DFT results

| crystal | symmetry | theory | result |
|---|---|---|---|
| In | I4/mmm | r2SCAN meta-GGA | interband ε2 at 3 eV 4.2; interband ε2 at 5 eV 0.87 |
| thallium tin chloride TlSnCl₃ | R-3, #148 | r2SCAN+rVV10 | conduction-band density-of-states effective mass 4.0 m_e; effective DOS Nc (T = 300 K) 2e+20 cm^-3; gap to the next-higher conduction band 0.13 eV; hole effective mass mp* 2.4 m_e; density of states effective mass of holes 2.6 m_e; effective density of states at the valence band edge at 300 K 1.1e+20 cm^-3 |
| VNi2Rh | Pmmn | r2SCAN meta-GGA | plasma frequency 2.55 eV; rms electron group velocity at EF 2.28 ×10⁵ m/s; ρ0λ product 20.2 ×10⁻¹⁶ Ω m²; ωp,min 2.35 eV; maximum Drude plasma frequency 2.70 eV; resistivity × MFP along the best axis 17.9 ×10⁻¹⁶ Ω m² |
| YTaP₂O₁₂S | Cc, #9 | HSE06 hybrid DFT | calculated lowest direct bandgap 4.80 eV; calculated fundamental gap including spin–orbit effects 4.76 eV; calculated Eg^dir (with SOC) 4.76 eV |
| ScGaB₂O₆ | R-3, #148 | r2SCAN meta-GGA | electron occupation of the 3d subshell per scandium atom 1.1; centroid of the occupied Sc 3d PDOS (E_VBM = 0) -2.97 eV; electron occupation of the 4s subshell per gallium atom 0.5; centroid of the occupied Ga 4s PDOS (E_VBM = 0) -6.37 eV; electron occupation of the 4p subshell per gallium atom 0.8; centroid of the occupied Ga 4p PDOS (E_VBM = 0) -4.35 eV |
| NaLiTiS3 | P21/m | r2SCAN shifted to the HSE06 gap | principal refractive index at 589 nm (23° from a) 2.85; n at 589 nm along the indicatrix axis 23° from the crystallographic c axis 3.11; b-axis refractive index at 589 nm 4.25 |
| Sr₂Mn₃H₂P₄O₁₆ | P2₁/c, #14 | r2SCAN+U | AFM ordering temperature (TN) 6.5 K; mean-field transition temperature TMF 14 K; ΘCW -6.7 K; total magnon bandwidth W_mag 2.0 meV; spin-wave velocity vsw (maximum) 0.53 km s⁻¹ |
| KSnSb | P63mc | r2SCAN+rVV10 shifted to the HSE06 gap | n∞ 3.22; high-frequency dielectric constant 10.3; RI at 589 nm 4.41; birefringence Δn at long wavelengths 0.474; optical anisotropy Δn (589 nm) 1.421; photon energy at which the direct absorption coefficient reaches 1 μm⁻¹ 1.35 eV |